DFT results

MgMnSeS [Pmm2, no. 25] / r2SCAN / theoretical electronic band gap 2.65 eV